First-principles data

LAK ΔSCF on r2SCAN geometries gives an In atom (with a share of the trapped electrons; neighbours O at 2.28 and 2.30 Å; nearest metal Zn at 3.41 Å; 3.56 Å from the defect) at interstitial H (charge -1; as a hydroxyl; nearest metals Ga at 2.3 Å, In at 2.6 Å, Zn at 3.0 Å, Ga at 3.1 Å and In at 3.1 Å) in underdense amorphous InGaZnO4 of density 4.75 g/cm³ (remark: not checked against measurements; a learned potential made the glass; metals trap two of the electrons, and in HSE06 such forms are almost never as stable as charge +1; without the cell's charged background, about 0.2 eV higher per unit of positive charge) a XPS chemical shift ΔE_b of the In 3d level relative to its mean in the defect-free film of -0.14 eV.